Simulation summary

compound & space group & theory & atomic volume [Å3/atom] \\
\hline
Ba2Pt4In3Sb & P-4m2, No. 115 & r²SCAN & 24.4 \\
RhCu2Zn6 & C2/m, No. 12 & r²SCAN & 13.2 \\
Co3Ni2Ir6 & P-1, No. 2 & r²SCAN & 12.8 \\
Cs2LiNpCl6 & Fm-3m, No. 225 & r²SCAN+U & 30.4 \\
Pb4AtBr7 & P3m1 & r²SCAN+rVV10 & 36.2 \\
Yb6NpO12 & R-3, No. 148 & r²SCAN+U & 13.4 \\
NdNi2Sb2 & P4/nmm, No. 129 & r²SCAN & 19.8 \\
Sc6TeSe5 & C2/m, No. 12 & r²SCAN & 21.2 \\
In2SnTeO8 & Cmmm, No. 65 & r²SCAN & 12.4 \\
Ra2CrNpO6 & Fm-3m, No. 225 & r²SCAN+U & 14.8 \\
Y2MgAg3 & P-3m1 & r²SCAN & 22.1 \\
RbBBr4 & Cmcm, No. 63 & r²SCAN+rVV10 & 32.9 \\
La3CuN & Pnma, No. 62 & r²SCAN & 24.8 \\
GaHfCl5 & C2/c, No. 15 & r²SCAN+rVV10 & 28.4 \\
PdPt2F9 & C2, No. 5 & r²SCAN & 13.7 \\
CrFe2Rh9 & P4/mmm & r²SCAN & 13.5 \\